* wurtzite Al$_{0.67}$Sc$_{0.33}$N with Hf on 2.08% of the cation sites and C on 2.08% of the anion sites, zero stress, single Al$_{31}$Sc$_{16}$HfCN$_{47}$ SQS, homogeneous polarization switching via the nonpolar h-BN-like phase: HSE06 on r2SCAN+rVV10 geometries theoretical band gap (at the transition state) 2.4 eV
* monoclinic HfO2 (P21/c), In on Hf's site next to La on Hf's site, charge -1, spin 1/2, about C1 symmetry, nucleus: O with 1 Hf at 2.06 Å, 1 In at 2.08 Å, 1 O at 2.12 Å and 1 La at 2.35 Å, 2.12 Å from the atom with the most spin: r2SCAN on HSE06 geometries (remark: this charge is never the stable one; in a test radical the isotropic part was over 25% off the all-electron value) isotropic ¹⁷O hyperfine coupling a -80.6 MHz, axial ¹⁷O hyperfine coupling b (A∥ = a + 2b) -73.8 MHz
* pristine monoclinic ZrO$_{2}$($\bar{1}$11), N atom (bonded to H, C and Si, and to Zr of the surface; donating an H bond to O) of intact adsorbed SiH2(NHtBu)2, surface coverage 0.75 nm⁻²: r2SCAN on r2SCAN+rVV10 geometries Bader charge of N (ground state) -1.54 e, Bader charge of N (with the core hole, counting its charge) -1.39 e, adsorbate's gain of Bader electrons with the core hole (which overstates the charge transfer) 0.21
* pristine (10$\bar{1}$0) surface of wurtzite ZnO, ordered monolayer of the phosphonic acid C6H7O3P (R-PO(OH)2 → RPO3H* + H*, R = phenyl, H* on a surface anion), 2-molecule cell, 3.98 molecules/nm²: optB88-vdW on rev-vdW-DF2 geometries (remark: this kind of calculation missed its lab check; such changes were mostly too negative; protons moved, so the layer isn't quite the equation's product) change in work function on coating (the step in the vacuum level, with no band bending) -0.57 eV
* α-cristobalite SiO$_{2}$(101) slab with single (Q3) silanols at a coverage of 4.9 nm⁻², C atom (bonded to 3 C) of intact adsorbed Sc(MeCp)3, surface coverage 0.61 nm⁻²: HSE06 ΔSCF on r2SCAN+rVV10 geometries (remark: not checked against measurements; partly dissociated, with a bond stretched by over 18%) core-level C 1s binding-energy shift (relative to C bonded to 3 C and Sc in gaseous Sc(MeCp)3) -1.09 eV
* β-Si$_{3}$N$_{4}$ (0001) facet functionalized with NH$_{2}$ at 6.0/nm² and NH at 6.0/nm², Ta atom (in Cl4Ta; bonded to 4 Cl, and to N of the surface) of the adsorbed product of the step N-H* + TaCl5 → N-TaCl4* + HCl, surface coverage 0.67 nm⁻²: HSE06 ΔSCF on r2SCAN+rVV10 geometries (remark: its lab check passed, but had no case like this; its calibration, in a metal, may not carry over; the product may have lower forms; less sure for a transition metal in a compound) core-level Ta 4f7/2 binding energy (from the vacuum level of the adsorbate-free surface, calibrated to one measured line) 29.30 eV
* Pca2₁ HfO$_{2}$ with 6.25% Y on cation sites, compensated by vacancies on 1.56% of O sites, (001)-oriented film at +1% epitaxial strain, biaxial, one Hf$_{30}$Y$_{2}$O$_{63}$ special quasirandom structure, uniform switching in which polar layers become spacers and vice versa: DFT (PBEsol) (remark: the same calculation in r2SCAN+rVV10 missed its lab check; real films switch at far lower fields) intrinsic coercive field from the path's steepest slope (forward) 23.5 MV/cm, intrinsic coercive field from the path's steepest slope (backward) 19.6 MV/cm
* interstitial K near the interface of HfO2/SiO2 on Si(001) (model 2), 3.2 Å into the amorphous SiO2 from interface 4, the lower (001) face of Si against SiO2, bonded to 5 O at charge +1, Fermi level at the VBM of Si, against bcc K: hybrid DFT (HSE06) (remark: one site in one model; a hybrid's energy for a metal is a doubtful reference; not checked against measurements) formation energy (charge +1) -2.82 eV
* aqueous-phase reaction between H$_{2}$O$_{2}$ and GeH(OH)(SiH$_{3}$)$_{2}$ forming H$_{2}$O and GeH(OOH)(SiH$_{3}$)$_{2}$, 1 mol dm⁻³ in pure water, undissociated forms, no explicit solvent: LC-ωPBE-D3(BJ)/SMD//B3LYP-D4 (remark: checked against only a few measurements) Gibbs energy of reaction at 25 °C 6.9 kJ/mol
* the reactant complex of the gas-phase ligand exchange Rh(EtCp)(cod) + Al(CH3)3 → Rh(CH3)(cod) + Al(EtCp)(CH3)2, singlet; cod: 1,5-cyclooctadiene: ωB97M-V//ωB97X-D3(BJ) (remark: not checked against measurements) enthalpy at 298 K relative to the separated reactants -44.6 kJ/mol
* 2H-MoS$_{2}$, defect pair of a vacancy on the S sublattice and S-site Se, 2H polytype, at the measured lattice, charge 0, atom: Se with 3 Mo at 2.51 to 2.55 Å and 3 S at 3.10 to 3.21 Å, part of the defect: PBEsol ΔSCF on r2SCAN geometries (remark: such values missed their lab check, which had only other elements) core-level Se 3d binding-energy shift (relative to Se on S's site at charge 0) -0.03 eV
* a-In-Zn-O (cation ratio In:Zn = 1:1), O atom (bonded to 2 In and 2 Zn; to 1 In and 2 Zn without the defect; 2.65 Å from the defect) at interstitial H (charge -1; as H on metal; nearest metals Zn at 1.6 Å, In at 2.0 Å, In at 2.7 Å, Zn at 2.7 Å and Zn at 2.8 Å): LAK on r2SCAN geometries (remark: such values missed their lab check; a learned potential made the glass; usually not the lowest form at this charge; includes a lasting rearrangement of the glass) quadrupole coupling C_Q of ¹⁷O 2.46 MHz
* a-In-Ga-O (cation ratio In:Ga = 1:5), Ga atom (bonded to 4 O; 3.96 Å from the defect) at an O vacancy with one H 4.1 Å away (charge +1; as H on metal; the missing O was bonded to 3 Ga; the metals nearest to the vacant site are Ga at 2.2 Å, Ga at 2.6 Å, Ga at 2.9 Å, Ga at 3.1 Å and Ga at 3.1 Å): LAK on r2SCAN geometries (remark: such values missed their lab check; a learned potential made the glass) quadrupole coupling C_Q of ⁷¹Ga -18.3 MHz
* amorphous SiO$_{2}$ on ($\bar{2}$01) β-Ga$_{2}$O$_{3}$, O atom (bonded to 1 Si at 1.59 Å and 1 Ga at 1.81 Å with an angle of 137°; 3.1 Å from the defect's centre; 1.1 Å into the amorphous SiO2 from the interface) at interstitial H (charge -1; 1.1 Å into the β-Ga2O3 from the interface) in a stack: r2SCAN ΔSCF on HSE06 geometries (remark: atoms' shifts narrowly missed their lab check; one small model of the interface; includes a wider rearrangement of the stack; a lower structure may be missing; includes this model's interface dipole) core-level O 1s binding-energy shift (relative to the mean line inside the β-Ga2O3 without the defect) -0.59 eV
* a-Hf$_{0.5}$Zr$_{0.5}$O$_{2}$/a-SiO$_{2}$ stack, Si atom (bonded to 3 O at 1.60 to 1.65 Å and 1 Si at 2.58 Å; 1.4 Å from the defect's centre; 3.4 Å into the amorphous SiO2 from the interface) at an O vacancy (charge 0; 3.1 Å into the amorphous SiO2 from the interface) in a stack: PBEsol ΔSCF on HSE06 geometries (remark: atoms' shifts narrowly missed their lab check; one small model of the interface; the frozen core made Si's shifts 12% too large in test molecules) core-level Si 2p binding-energy shift (relative to the same atom without the defect) -0.56 eV, initial-state part of the Si 2p shift (relative to the same atom without the defect) 0.04 eV, final-state (screening) part of the Si 2p shift (relative to the same atom without the defect) -0.60 eV
* a-In-Ti-O (In:Ti = 5:1) containing an H_i defect, number of atoms: 155, sample index: 2, Fermi level: CBM, reference: ½H$_{2}$: DFT (r2SCAN) (remark: a learned potential made the glass; the activation energy is too high, to judge by measurements on In-Ga-Zn oxides) lowest formation energy plus long-range migration barrier (charge +1) 0.14 eV